First-principles data

Crystal & Space group & Method & Result \\
\hline
triclinic Hf2ON2 & P1, triclinic & r²SCAN shifted to the HSE06 gap & photon energy hν at the 1 per micron onset of direct absorption 3.48 eV; calculated energy difference ΔE (absorption onset minus band gap) 0.06 eV; photon energy hν at the 10 per micron onset of direct absorption 3.77 eV; α_dir(589 nm) 0.00 per μm; ideal solar cell efficiency for a 0.5 μm thick absorber with direct absorption only 1.3 % \\
BaNi2S4 & P21/m & r²SCAN & electron effective mass m* 1.40 m_0 \\
tetragonal Mg4Pt15In & P4/mmm, tetragonal & r²SCAN & reflectance dip wavelength 660 nm; reflectance R(λ_dip) 62 % \\
rhombohedral Pd3Se8 & R-3, rhombohedral & r²SCAN & Re εr at 633 nm wavelength 1.3; imaginary permittivity ε″ at 633 nm 13 \\